Simulation summary

The reaction SiH2Cl* → SiH2* + Cl* (decomposition of an adsorbed fragment; the group's Cl moves to a surface Si atom that is three or more bonds from its site, and its Si atom bonds to a surface Si atom that is two bonds from its site) at the two atoms of one dimer (Si-SiH2Cl and Si-Cl) on otherwise clean Si(001)-2×1, with one Ge atom in the nearest like top site that isn't bonded to the site (2.36 nm² cell) was studied in HSE06-D3(BJ)//r2SCAN+rVV10 (remark: r2SCAN+rVV10 missed its lab check on barriers; the path was followed in a higher electronic state), where its activation barrier equals 0.77 eV and its ΔE‡_rev equals 1.37 eV.

Within RPBE//r2SCAN+rVV10, the reaction N-H* + SiH(NMe2)3 → N-SiH(NMe2)2* + HNMe2 (first ligand exchange) on AlN(10-10) with NH2 on every surface Al and H on every surface N, one per atom (0.93 nm² cell) (remark: r2SCAN+rVV10 missed its lab check on barriers; other bonds change too) is found to have an energy barrier measured from the adsorbed state of 2.07 eV, an apparent activation energy (TS relative to the separated reactants) of 2.60 eV, a reverse barrier height with respect to the products in their adsorbed state of 2.00 eV and an overall kinetic barrier for reaction and desorption (largest cumulative climb between any state and a later one) of 2.60 eV.

Within rev-vdW-DF2//r2SCAN+rVV10, the etch step (*Si)Si(OH)3 + HF(g) → *SiH + SiF(OH)3(g) (HF breaking the last Si-Si back bond; once the site has reacted with 2 H2O) on H-terminated Si(100)-(2×1), one H per dimer atom (1.18 nm² cell) (remark: r2SCAN+rVV10 missed its lab check on barriers) is found to have an energy barrier from the adsorbed state of 1.43 eV, an energy of the transition state relative to the isolated reactants of 0.98 eV and an energy barrier of the back reaction from the adsorbed products of 2.77 eV.

The reaction APTES → Si(OEt)2(C3H8N)* + OEt* (APTES = (3-aminopropyl)triethoxysilane) on clean (0001) facet of Ru (1.01 nm² cell) was studied in rev-vdW-DF2//r2SCAN+rVV10 (remark: r2SCAN+rVV10 missed its lab check on barriers; crowded by its periodic images), where its reaction barrier from the adsorbed state equals 0.10 eV and its apparent barrier (transition state vs. separated reactants) equals -2.02 eV.

Within HSE06-D3(BJ)//r2SCAN+rVV10, the reaction O-H* + (O)2AlMe* → (O)3Al* + CH4 (later ligand exchange; following O-H* + AlMe3 → O-AlMe2* + CH4 and then O-H* + O-AlMe2* → (O)2AlMe* + CH4; the grafted Al is bonded to two O and one OH of the surface) on amorphous SiO2 with 4.1 OH per nm² (1.45 nm² cell) (remark: r2SCAN+rVV10 missed its lab check on barriers; one patch of a glass that a learned potential made) is found to have an activation barrier of 1.05 eV.

Within rev-vdW-DF2//r2SCAN+rVV10, the reaction HfCp2Cl2 → Hf(C5H5)2Cl* + Cl* (HfCp2Cl2 = dichlorobis(cyclopentadienyl)hafnium) on amorphous WO3 with 4.1 OH/nm² (model of the native oxide on W) (1.46 nm² cell) (remark: r2SCAN+rVV10 missed its lab check on barriers; a lower path may exist; one patch of a glass that a learned potential made) is found to have a reaction barrier from the adsorbed state of 0.39 eV and an apparent barrier (transition state vs. separated reactants) of -0.50 eV.

Within r2SCAN+rVV10, the reaction C5H7O2* + H2O → Hacac + OH* at a full inhibitor layer of acetylacetone (enol) (bound by Hacac + NH2* → C5H7O2* + NH3; 3.4 per nm²) on amorphous Si3N4 with 4.3 NH2 and 4.3 NH per nm² (1.16 nm² cell) (remark: this method missed its lab check on layers' densities and losses; a higher saddle may lie on the way; its edge-sharing tetrahedra may be unusually reactive; one patch of a glass that a learned potential made; the slab has a lower form) is found to have a reaction barrier from the adsorbed state of 0.90 eV and an apparent barrier (transition state vs. separated reactants) of 0.50 eV.

The reaction MoF6 → MoF5* + F* on a-TiO2 (4.1 OH/nm²) (1.46 nm² cell) was studied in optB88-vdW//r2SCAN+rVV10 (remark: r2SCAN+rVV10 missed its lab check on barriers; a lower path may exist; one patch of a glass that a learned potential made), where its reaction barrier from the adsorbed state equals 0.42 eV and its apparent barrier (transition state vs. separated reactants) equals -0.35 eV.

The reaction O-H* + Ru(EtCp)(dmpd) → O-Ru(dmpd)* + EtCpH (Ru(EtCp)(dmpd) = (2,4-dimethylpentadienyl)(ethylcyclopentadienyl)ruthenium) on a-HfO2 (6.7 OH/nm²) (1.19 nm² cell) was studied in ωB97M-V//r2SCAN+rVV10 (remark: r2SCAN+rVV10 missed its lab check on barriers; crowded by its periodic images; one patch of a glass that a learned potential made), where its reaction barrier from the adsorbed state equals 2.54 eV and its apparent barrier (transition state vs. separated reactants) equals 0.99 eV.

Within ωB97M-V//r2SCAN+rVV10, the reaction C2H4(g) → C2H4* (addition to dangling bonds; one C atom bonds to the bare site) at a bare C atom on otherwise H-covered 4H-SiC(000-1) (a neighbouring C bears H, 0.98 nm² cell) (remark: r2SCAN+rVV10 missed its lab check on barriers) is found to have an energy barrier measured from the adsorbed state of 0.21 eV, an apparent activation energy (TS relative to the separated reactants) of -0.03 eV, a ΔE‡_rev of 0.92 eV and an overall kinetic barrier (largest cumulative energy climb between any state and a later one) of 0.21 eV.

Within rev-vdW-DF2//r2SCAN+rVV10, the etch step *Mo + *OH + HCl(g) → *Mo-Cl + H2O(g) (HCl turning OH into H2O; once the site has reacted with 1 HCl) on Mo(110), with half a layer of O in threefold hollows (2×1) (1.12 nm² cell) (remark: not checked against measurements) is found to have an energy barrier from the adsorbed state of 0.43 eV, an energy of the transition state relative to the isolated reactants of -0.01 eV and an energy barrier of the back reaction from the adsorbed products of 0.98 eV.

The reaction Ge2H6(g) → GeH3* + GeH3* (dissociative adsorption) at the two atoms of one dimer (bare Ge and bare Ge) on otherwise Cl-covered Ge(001) with a (2×1) reconstruction (2.56 nm² cell) was studied in HSE06-D3(BJ)//r2SCAN+rVV10 (remark: r2SCAN+rVV10 missed its lab check on barriers; a lower path may exist), where its energy barrier measured from the adsorbed state equals 1.06 eV, its apparent activation energy (TS relative to the separated reactants) equals 0.05 eV and its ΔE‡_rev equals 2.48 eV.